At the HSE06 hybrid DFT level, vacancy on a fourfold site neighboring Al in HfO₂ for Δμ(O) = −3 eV shows a relaxation energy E_rel of the first electron of 1.42 eV and an optical ionisation energy of the first captured electron of 3.11 eV.